Calculated properties

Calculations on the gas-phase dissociative electron attachment e⁻ + S(NHMe)(NEtMe) → S(NHMe)⁻ + NEtMe with B2GP-PLYP-D3(BJ)//ωB97X-D3(BJ) (remark: not checked against measurements) yield a thermochemical threshold energy at 0 K of 1.02 eV. With PBEsol on HSE06 geometries, we obtain for the C_{O}-Sr_{Hf} associate in ordered Hf0.5Zr0.5O2 (Pc, monoclinic) (polar orthorhombic phase, Hf and Zr in alternate (001) planes, charge +1, spin 1/2, on the O site with 2 Hf and 2 Zr at a mean 2.19 Å, about C1 symmetry, nucleus: Sr with 7 O at 2.26 to 3.08 Å, part of the defect, 3.13 Å from the atom with the most spin) (remark: this charge is never the stable one) a quadrupole coupling eQVzz/h of ⁸⁷Sr of 97.8 MHz and a net spin on the atom (in its Voronoi cell) of -0.001 electrons. Calculations on atomic Cl adsorbed on Ni/Si-terminated NiSi(111) precovered with 1.9 (EtCp) per nm² (supercell area of 1.54 nm²) with r2SCAN+rVV10//rev-vdW-DF2 (remark: the same calculation in rev-vdW-DF2 missed its lab check on clean surfaces) yield an adsorption energy (negative if bound) of -4.07 eV. With HSE06-D3(BJ)//r2SCAN+rVV10, we obtain for the etch step (*NH)Si(CH3)3 + HF(g) + H2O(g) → *NH2 + H2O(g) + SiF(CH3)3(g) (HF breaking the last Si-N back bond, with H2O as the proton's relay) on α-cristobalite SiO2(101) with 4.9 single silanols per nm² (1.63 nm² cell) (remark: not checked against measurements) a reaction energy (from the separated reactants to the separated products) of -0.36 eV, a reaction energy (from the separated reactants to the separated products, at the best site found) of -0.55 eV and a reaction energy (from the separated reactants to the adsorbed products, before desorption) of -1.56 eV. With HISS, we obtain for the point defect Mo_{Ga} in cubic gallium arsenide (spin magnetic moments of 2 and 1 μB in charge states +1 and 0, respectively) (remark: the spin is unsure; such values missed their lab check) a relaxation energy (charge +1, from the geometry of charge 0) of 0.08 eV, a Huang Rhys factor (charge +1, from the geometry of charge 0) of 3.5, an effective phonon energy (charge +1, along the +1/0 configuration coordinate) of 21 meV, a relaxation energy (charge 0, from the geometry of charge +1) of 0.08 eV, a Huang Rhys factor (charge 0, from the geometry of charge +1) of 3.5 and an effective phonon energy (charge 0, along the +1/0 configuration coordinate) of 21 meV. Calculations on an antiparallel bilayer of CdI2-type ZnBr2 on GaSe midway between AbbA BaC and AbbA CbA stacking (sites lettered from the bottom, anions in capitals, strained to a common lattice) with DFT (LDA) (remark: not checked against measurements) yield an energy relative to AbbA BaC stacking of 11.81 meV per unit cell, an interlayer spacing between the facing atomic planes of 3.259 Å and an electrostatic potential step (vacuum above minus below) of 83.0 mV. Calculations on the reaction Si2H6(g) → SiH3* + SiH3* (dissociative adsorption; SiH3 goes to the In atom and SiH3 to the As atom) at two bonded surface atoms (bare In and bare As) on clean InAs(110) (1.57 nm² cell) with transition-state theory on ωB97M-V//r2SCAN+rVV10 (remark: r2SCAN+rVV10 missed its lab check on barriers) yield a log10 of the rate of crossing the barrier in s⁻¹ (from the gas at 1 Torr, per free site, 400 °C) of -5.5, a log10 of the rate of crossing the barrier in s⁻¹ (from the gas at 1 Torr, per free site, 550 °C) of -4.1, a log10 of the rate of crossing the barrier in s⁻¹ (from the gas at 1 Torr, per free site, 700 °C) of -3.1, a log10 of the rate constant of crossing the barrier in s⁻¹ (from the adsorbed state, 400 °C) of 0.5, a log10 of the rate constant of crossing the barrier in s⁻¹ (from the adsorbed state, 550 °C) of 2.6 and a log10 of the rate constant of crossing the barrier in s⁻¹ (from the adsorbed state, 700 °C) of 4.1. With RPBE at r2SCAN's lattice, we obtain for the Al_{Hf}-H_{i} associate in polar orthorhombic hafnium oxide (Pca21, orthorhombic) (C1 geometry, q = 0) a bond length H-O (at the defect) of 0.989 Å and a distance H···O (to the nearest acceptor that the defect's H faces) of 1.769 Å.